Simulation summary

Within DFT-r2SCAN, CrHf2NbN4 (C2/m) (on the lattice of CrTi2NbN4) is found to have a magnetic moment of 0.27 μB/atom.